First-principles data

Within hybrid DFT (HSE06), Rb2MgHfS4 [C2] is found to have a computed band gap of 4.11 eV.
Within DFT (PBE), Cs3Fe4O7(OH)·H2O [P1] is found to have a computed band gap of 1.51 eV.
Within hybrid DFT (HSE06), Lu2MgS4 [Pnma] is found to have a computed band gap of 3.54 eV.
Within hybrid DFT (HSE06), Mg2AsN3 [Cmc21] is found to have a computed band gap of 4.16 eV.
Within DFT (PBE), ZrTiGe [I4/mmm] is found to have a computed band gap of 0.00 eV.
Within DFT (r2SCAN), Cs2CoF4 [I4/mmm] is found to have a computed band gap of 2.02 eV.
U3O8(OH)2 [P-1] was studied in DFT (r2SCAN), where its computed band gap equals 2.36 eV.
Within hybrid DFT (HSE06), Sc(SO4)Br [Pnma] is found to have a computed band gap of 4.90 eV.